* clean c-TaN(100) with a distorted structure, surface N atom (bonded to 5 Ta, and to In of the adsorbate; 0.6 Å below the adsorbate-free surface's top heavy atom) beside intact adsorbed InMe3, coverage = 0.65/nm2: r2SCAN on r2SCAN+rVV10 geometries (remark: the thin slab distorts; the surface is metastable, as it has a lower form; at best metastable, as a reacted form is lower) initial-state Bader charge of N (no core hole) -1.77 e, Bader charge on N in the core-hole state, including the charge of the hole -1.47 e
* clean TiN(100) surface, surface N atom (bonded to 5 Ti, and to Si of the adsorbate; 0.2 Å above the adsorbate-free surface's top heavy atom) beside the adsorbed product of the step SiH2(NEt2)2 → SiH2(NEt2)* + NEt2*, coverage = 0.86/nm2: r2SCAN on r2SCAN+rVV10 geometries (remark: the program warned about the relaxation's electronic state; the product may have lower forms) initial-state Bader charge of N (no core hole) -2.12 e, Bader charge on N in the core-hole state, including the charge of the hole -1.69 e
* rhombohedral perovskite LaAlO₃, Hf_Al-N_O, charge 0, atom: N with 1 Al at 1.86 Å, 1 Hf at 1.98 Å and 4 La at 2.51 to 2.91 Å, part of the defect: r2SCAN ground-state partial charge on nitrogen from Bader analysis -1.85 e
* beta-Si₃N₄, C_Si-Hf_Si, q = -2: r2SCAN Bader charge on a single N atom at 3.2 Å from the defect centre -2.12 e, Bader charge on a single Si atom at 3.3 Å from the defect centre 3.07 e, Bader charge on a single N atom at 3.4 Å from the defect centre, the lower of 2 distinct values there -2.30 e, Bader charge of one N atom 3.4 Å from the defect center (higher value of the 2 types at that distance) -2.13 e, mean QTAIM charge q(Si) of 2 atoms 3.5 Å from the centre of the defect 3.07 e, Bader charge on a single N atom at 3.6 Å from the defect centre -2.19 e
* TiB₂ (space group P6/mmm), interstitial nitrogen (Nᵢ) diffusion, rate-limiting transition state for 3D diffusion, N adjacent to 2 B: r2SCAN partial charge on nitrogen from Bader analysis -2.09 e, volume of the N atom's Bader basin 9.3 Å³
* amorphous Al2O3 with 7.2 OH per nm², N atom (bonded to 2 C and Si, and to Al of the surface) of intact adsorbed SiH2(NEt2)2, coverage 0.45 per nm²: r2SCAN on r2SCAN+rVV10 geometries (remark: one small patch, and a learned potential made the glass; the surface is metastable, as it has a lower form) initial-state Bader charge of N (no core hole) -1.56 e, Bader charge on N in the core-hole state, including the charge of the hole -1.35 e, adsorbate Bader electron gain in the core-hole state (overstates charge transfer) 0.12
* α-cristobalite SiO₂ (101) with silanol number αOH = 4.9 nm⁻² (single silanols), N atom (in C2H7NSSb; bonded to 2 C and Sb; accepting an H bond from O) of the adsorbed product of the step O-Sb(NMe2)2* + H2S → O-Sb(NMe2)(SH)* + HNMe2 (earlier: Sb(NMe2)3 binds at O-H and loses NMe2 as HNMe2), coverage = 0.61/nm2: r2SCAN on r2SCAN+rVV10 geometries (remark: the product may have lower forms) initial-state Bader charge of N (no core hole) -1.26 e
* hydroxylated m-ZrO₂(-111) with 2.3 terminal OH, 2.3 bridging OH and 2.3 H₂O per nm², N atom (in C9H24HfN3; bonded to 2 C and Hf, and to Zr of the surface) of the adsorbed product of the step O-H* + Hf(NEtMe)4 → O-Hf(NEtMe)3* + HNEtMe, coverage = 0.75/nm2: r2SCAN on r2SCAN+rVV10 geometries (remark: the product may have lower forms) initial-state Bader charge of N (no core hole) -1.31 e, Bader charge on N in the core-hole state, including the charge of the hole -1.21 e, adsorbate Bader electron gain in the core-hole state (overstates charge transfer) 0.21
* AlN, Sc_Al-V_Al, charge -3, atom: N with 3 Al at 1.78 to 1.80 Å, 2.1 Å from the defect: r2SCAN ground-state partial charge on nitrogen from Bader analysis -2.33 e, defect-induced change in the Bader charge on nitrogen 0.07 e
* VSi2 (space group P6222), N trapped at a vacancy of Si, N next to 1 Si and 3 V: r2SCAN partial charge on nitrogen from Bader analysis -1.65 e, volume of the N atom's Bader basin 11.2 Å³
* amorphous HfO₂ with 6.7 OH groups/nm², N atom (bonded to H and 2 C, and to Hf of the surface) of intact adsorbed HNEtMe, coverage = 0.84/nm2: r2SCAN on r2SCAN+rVV10 geometries (remark: one small patch, and a learned potential made the glass) initial-state Bader charge of N (no core hole) -1.18 e, Bader charge on N in the core-hole state, including the charge of the hole -1.18 e, adsorbate Bader electron gain in the core-hole state (overstates charge transfer) 0.15
* added nitrogen atom in amorphous Ru₇₂B₂₈, one simulation cell, preferred (lowest-energy) site, with Ru at 1.95, 1.97, 1.98, 1.98, 2.49 Å: r2SCAN (remark: a learned potential made the glass) N net atomic charge (Bader partitioning) -0.96 e, estimated nitrogen partial volume v_N 6.3 Å³, largest single-atom displacement in the host matrix (species: B) 0.69 Å
* bare a-InGaZnO₄ surface, N atom (in C4H12HfN2; bonded to 2 C and Hf) of the adsorbed product of the step Hf(NMe2)3* → Hf(NMe2)2* + NMe2* (earlier: Hf(NMe2)4 dissociates at its bond to NMe2), coverage = 0.86/nm2: r2SCAN on r2SCAN+rVV10 geometries (remark: one small patch, and a learned potential made the glass; the product may have lower forms) initial-state Bader charge of N (no core hole) -1.31 e, Bader charge on N in the core-hole state, including the charge of the hole -1.20 e, adsorbate Bader electron gain in the core-hole state (overstates charge transfer) 0.26